DFT results

When tetragonal CuAl4 (I4/mmm) is calculated with GGA-PBEsol, the electronic density of states near the Fermi level (within about 0.4 eV) is 0.346 states/eV per atom.
We ran r2SCAN meta-GGA on neutral Mo_Si (10-fold site) in tetragonal Mo3Si4 (I4/mmm) (35-atom cell) and found that its electronic density of states near the Fermi level (within about 0.4 eV) is 0.302 states/eV per atom.
When Fe_Co in tetragonal MnCoNi2 (P4/mmm) (12.5% Fe) is calculated with r2SCAN meta-GGA, the electronic density of states near the Fermi level (within about 0.4 eV) is 0.614 states/eV per atom, the spin polarization around the Fermi energy is -47.85 %, the total spin moment per cell is 54.23 μB and the largest single-site spin moment (m_max) is 3.517 μB.
We ran r2SCAN meta-GGA on neutral Va_Cu in tetragonal NbVCu2Ge4 (P4mm) (32-atom cell) and found that its electronic density of states near the Fermi level (within about 0.4 eV) is 0.283 states/eV per atom.
When Hf2S (P63/mmc) is calculated with r2SCAN meta-GGA, the electronic density of states near the Fermi level (within about 0.4 eV) is 0.432 states/eV per atom.
When VIrRh4 (Cmmm) is calculated with rev-vdW-DF2, the electronic density of states near the Fermi level (within about 0.4 eV) is 0.867 states/eV per atom.
We ran HSEsol on neutral v_Au (next to 4 In and 2 Sb) in tetragonal Au4In3Sb (I4/mmm) (32-atom cell) (remark: doubtful) and found that its electronic density of states near the Fermi level (within about 0.4 eV) is 0.307 states/eV per atom.
We ran BEEF-vdW on La_Y (next to 7 Pd) in orthorhombic Y4Pd3Cu (Pmm2) (1 in 16) and found that its electronic density of states near the Fermi level (within about 0.4 eV) is 0.710 states/eV per atom.
When Eu2MgZnAl6 (C222) is calculated with optB86b-vdW+U, the electronic density of states near the Fermi level (within about 0.4 eV) is 0.283 states/eV per atom, the spin polarization around the Fermi energy is 2.00 % and the largest single-site spin moment (m_max) is 6.727 μB.
When tetragonal DyCuSb2 (P4/nmm) is calculated with GGA-PBEsol, the electronic density of states near the Fermi level (within about 0.4 eV) is 1.360 states/eV per atom, the spin polarization around the Fermi energy is -76.20 % and the largest single-site spin moment (m_max) is 4.667 μB.
When neutral Pd_Sc in tetragonal ScPd2Ni (P4/mmm) (32-atom cell) is calculated with HISS (remark: doubtful: the cells may be in different spin or electronic states, so their differences needn't come from the stated change), the electronic density of states near the Fermi level (within about 0.4 eV) is 0.196 states/eV per atom, the spin polarization around the Fermi energy is -20.17 %, the total spin moment per cell is 7.516 μB and the largest single-site spin moment (m_max) is 0.976 μB.
We ran r²SCAN+SOC on trigonal Ca3LaZn8 (P3) and found that its electronic density of states near the Fermi level (within about 0.4 eV) is 0.457 states/eV per atom.
When neutral Ru_Nb in hexagonal NbRuGe (P-6m2) (36-atom cell) is calculated with optB88-vdW, the electronic density of states near the Fermi level (within about 0.4 eV) is 0.543 states/eV per atom.
We ran r2SCAN meta-GGA on trigonal Hf3W3C4Si2 (P3m1) and found that its electronic density of states near the Fermi level (within about 0.4 eV) is 0.400 states/eV per atom.
When orthorhombic Ba4AsSe2 (Cmcm) is calculated with HSE06 hybrid DFT, the electronic density of states near the Fermi level (within about 0.4 eV) is 0.514 states/eV per atom.
We ran r²SCAN+SOC on cubic ordered TaW0.5Mo0.5 (Fm-3m) and found that its electronic density of states near the Fermi level (within about 0.4 eV) is 0.738 states/eV per atom.